First-principles data

DFT-r2SCAN gives BaAgGe₂ (Cmcm, no. 63) a states at the Fermi level of 0.27 per eV per atom.